Within r²SCAN+rVV10, ZnSiBi₂ (space group I4̄2d) is found to have a volume of 30.1 A^3/atom.
a (001)-oriented Al₃NiMg surface (space group P2₁/m) (no spin) was studied in DFT-r2SCAN, where its E_vac − EF equals 3.95 eV.